Computed values

Calculations on the recoil ejection of Cl from the surface of pristine NiAl(110) after an uptake of 8.7 Cl atoms nm⁻² (kick along the outward normal to the Cl atom, which has 1 Cl-Ni and 2 Cl-Al bonds to the surface and is outermost, 0.92 nm² cell at 0 K, one trajectory after a recoil of 3.829 eV) with r2SCAN molecular dynamics (remark: the fragment may still share charge with the slab where its flight was stopped) yield a force pulling the Cl back (at 13.2 fs) of 1.64 eV/Å, a force pulling the Cl back (at 24.57 fs) of 1.53 eV/Å, a force pulling the Cl back (at 40.43 fs) of 1.18 eV/Å, a force pulling the Cl back (at 55.98 fs) of 0.90 eV/Å, a force pulling the Cl back (at 78.04 fs) of 0.54 eV/Å and a force pulling the Cl back (at 101.41 fs) of 0.27 eV/Å.